Computed values

Calculations on tetragonal barium cyanamide with the study of doping limits (r²SCAN, against HSE06's band edges) yield a p-type doping limit above the VBM of 1.64 eV and a CBM energy minus n-type Fermi-level pinning energy of -0.44 eV.

With the study of doping limits (r²SCAN+rVV10, against HSE06's band edges), we obtain for Ba2PCl [R-3m, #166] a p-type doping limit above the VBM of 0.81 eV, a CBM energy minus n-type Fermi-level pinning energy of -0.69 eV and a larger of the n-type and p-type doping limits of 0.81 eV.

Calculations on rock-salt SrS [Fm-3m] with the study of doping limits (r²SCAN, against HSE06's band edges) yield a p-type doping limit above the VBM of -0.39 eV and a CBM energy minus n-type Fermi-level pinning energy of -1.42 eV.

Calculations on the strontium gallium phosphide Sr3GaP3 [Cmce, #64] with the study of doping limits (r²SCAN+rVV10, against HSE06's band edges) yield a p-type doping limit above the VBM of -0.15 eV and a CBM energy minus n-type Fermi-level pinning energy of -0.15 eV.

With the study of doping limits (r²SCAN+rVV10, against HSE06's band edges), we obtain for matlockite-type bismuth oxychloride a p-type doping limit above the VBM of 0.98 eV and a CBM energy minus n-type Fermi-level pinning energy of 0.23 eV.

Calculations on PbFCl-type lanthanum oxychloride with the study of doping limits (r²SCAN, against HSE06's band edges) yield a p-type doping limit above the VBM of 1.10 eV and a CBM energy minus n-type Fermi-level pinning energy of -0.49 eV.